vacuum-separated HfO2 (110) slab containing 2 cation planes and constructed from the tetragonal structure (space group P42/nmc), indexed on a 3.6 × 3.6 × 5.2 Å cell, with 2 H2O taken up on each face per 26 Å² cell by HSE06 on r2SCAN+rVV10 geometries (remark: the same calculation in r2SCAN+rVV10 missed its lab check; the bare film was held to its symmetry) → energy change from the bare film (per H2O taken up, negative if favorable) -2.381 eV
unsupported 5-cation-layer (111) slab cleaved from ferroelectric o-Hf0.5Zr0.5O2 (Pca21), polar axis c, Hf and Zr in alternate planes, with 5 H2O taken up on each face per 45 Å² cell by r2SCAN on r2SCAN+rVV10 geometries (remark: the same calculation in r2SCAN+rVV10 missed its lab check; includes the effect of the field from its faces' net charge) → energy change from the bare film (per H2O taken up, negative if favorable) -1.049 eV